Simulation summary

formula & symmetry & functional & remark & result \\
\hline
tetragonal Ca2Rh5InP2 & P4/mbm & r2SCAN meta-GGA & metallic, and in good metals electrons carry most of the heat & Pugh's ductility index (B/G) 2.20; longitudinal wave velocity 5.30 km/s; v_t 2.82 km/s; average acoustic velocity 3.15 km/s; Debye temperature 369 K; minimum lattice thermal conductivity κ_min 0.94 W m⁻¹ K⁻¹ \\
orthorhombic Sr4N2Se & Cmcm & HSE06 hybrid DFT & - & calculated E_g^dir 1.46 eV; calculated fundamental gap including spin–orbit effects 1.19 eV \\
YScCu4 & Immm & r2SCAN meta-GGA & - & single-crystal elastic constant C11 140 GPa; single-crystal elastic constant C12 69.0 GPa; single-crystal elastic constant C13 112 GPa; single-crystal elastic constant C22 102 GPa; single-crystal elastic constant C23 63.7 GPa; single-crystal elastic constant C33 149 GPa \\
MnCoIr2 & I-4m2 & r2SCAN meta-GGA & - & density of states at the Fermi level with spin-orbit coupling 1.00 per eV per atom; cohesive energy including spin-orbit coupling 5.29 eV atom⁻¹ \\
Sc2Te & Immm & r2SCAN meta-GGA & - & V_zz at the Te nucleus 8.26 ×10²¹ V/m²; asymmetry parameter η of the Te EFG tensor 0.75 \\
Nb2RhTe4 & C2/m & r2SCAN meta-GGA & - & plasma energy 2.39 eV; Fermi velocity v_F (rms) 3.46 ×10⁵ m/s; ρ_0 × λ 31.0 ×10⁻¹⁶ Ω m²; ω_p,min 2.31 eV; Drude plasma energy (maximum over directions) 2.49 eV; ρ_0λ along the best axis 26.5 ×10⁻¹⁶ Ω m² \\
triclinic C10H16CaCuO10 & P-1 & r2SCAN+rVV10 & - & energy above the convex hull 120 meV per atom; crystal binding energy relative to isolated atoms 4.75 eV atom⁻¹; volumetric mass density 1.88 g cm⁻³ \\
tetragonal YPd7Ga2 & I4/mmm & r2SCAN meta-GGA & - & Ga 4p electron count per atom (filled states) 2.1; mean energy of the filled gallium 4p states measured from the Fermi level -3.41 eV \\